First-principles data

ScCo2 (Fd-3m), neutral Sc vacancy, 24-atom cell / DFT-PBE / mean radial shift ⟨Δr⟩ of the defect's first neighbours (negative if inward) -0.045 Å / largest displacement of a host atom 0.362 Å